{"formula": "LaPd3O4(211) slab", "sg": "Pm-3n", "xc": "r²SCAN", "E_ads(H) from r2SCAN [eV]": -0.99, "ΔE_ads(CO) at the r²SCAN level [eV]": -2.049, "difference in adsorption energy (H minus CO) at the r2SCAN level [eV]": 1.06}
{"formula": "RhGaGe(100) slab", "sg": "P2_1/m", "xc": "r²SCAN", "E_ads(H) from r2SCAN [eV]": 0.014}